First-principles data

hexagonal K$_4$GeCS$_6$ (#189) / PBE / ε$_s$ 7
orthorhombic VAsBr (#65), at a pressure of 2 GPa / PBEsol / longest Br–neighbour distance in the first coordination sphere 2.569 angstrom / change in cell volume -2.767 %
tetragonal BeSeO$_4$ (#82) / LAK / lowest optical phonon frequency at Γ (imaginary shown as negative) 180.7 cm^-1
Bi2Br2ClI3, sheet / PBEsol+D3 / formation energy from the elements -0.9 eV/atom
CsS2O6 (R-3m) / MACE-MPA-0 (machine-learned potential) (remark: without LO-TO splitting) / maximum zone-center phonon frequency (no LO-TO splitting) 714 cm^-1
AgInAsCl (P3m1), +2% biaxial strain in the (0001) plane / PBEsol / lowest optical phonon frequency at Γ (imaginary shown as negative) 23.52 cm^-1
LuMnSi2 (Pnma) / PBE / highest spin moment of any atom 1.240 Bohr magnetons
tetragonal HfSiSe (#129) / PBE+D3(BJ) / Hill shear modulus 84.35 GPa / E$_{VRH}$ 205.4 GPa / second-order elastic constant C$_{11}$ 238.5 GPa / second-order elastic constant C$_{12}$ 76.64 GPa / second-order elastic constant C$_{13}$ 85.38 GPa / second-order elastic constant C$_{33}$ 146.0 GPa